Computed values

According to GW (G0W0 from r²SCAN), MgCa5SSe5 (Cm, no. 8) has a calculated lowest direct bandgap of 4.501 eV.